compound	symmetry	case	theory	result
hexagonal close-packed Ti	-	-0.5% equibiaxial strain in (11-20)	r²SCAN-L	average DOS within approximately ±0.2 eV of the Fermi level 1.045 states/eV per atom; mean Fermi velocity ⟨v_F⟩ 2.719 10⁵ m/s; energy relative to the unstrained structure 0.805 meV atom⁻¹; direction-averaged in-plane stress σ_ip (positive for tension) -0.973 GPa
Sc4Bi3Se	Cmmm, No. 65	under 4.5 GPa pressure	DFT (PBEsol)	average DOS within approximately ±0.2 eV of the Fermi level 0.380 states/eV per atom
HfZr2Ag	P4/mmm, No. 123	-	r2SCAN meta-GGA	average DOS within approximately ±0.2 eV of the Fermi level 0.790 states/eV per atom; mean Fermi velocity ⟨v_F⟩ 2.888 10⁵ m/s
Y2Ni3MnGe4	P-4m2, No. 115	-2.4% equibiaxial strain in (001)	r2SCAN meta-GGA	average DOS within approximately ±0.2 eV of the Fermi level 0.435 states/eV per atom; maximum local spin moment 3.669 μ_B; direction-averaged in-plane stress σ_ip (positive for tension) -3.603 GPa
A15 V3Au	-	-	DFT (PBEsol)	average DOS within approximately ±0.2 eV of the Fermi level 1.758 states/eV per atom; Hill shear modulus 75.73 GPa; polycrystalline Young's modulus (Hill) 202.9 GPa; C11 378.9 GPa; C12 127.6 GPa; C44 53.28 GPa
TiCo8	I4/mmm, No. 139	-2.4% axial strain in the [001] direction	DFT (PBEsol)	average DOS within approximately ±0.2 eV of the Fermi level 1.140 states/eV per atom; near-E_F spin polarization -60.28 %; maximum local spin moment 1.379 μ_B; energy relative to the unstrained structure 3.339 meV atom⁻¹; σ (uniaxial, tension positive) -3.921 GPa
TiCoSi	F-43m	-	DFT-LDA	average DOS within approximately ±0.2 eV of the Fermi level 1.898 states/eV per atom; mean Fermi velocity ⟨v_F⟩ 1.487 10⁵ m/s
γ''-NbNi3	-	-1% axial strain in the [001] direction	r2SCAN meta-GGA	average DOS within approximately ±0.2 eV of the Fermi level 0.396 states/eV per atom; mean Fermi velocity ⟨v_F⟩ 4.239 10⁵ m/s; energy relative to the unstrained structure 0.886 meV atom⁻¹; σ (uniaxial, tension positive) -2.097 GPa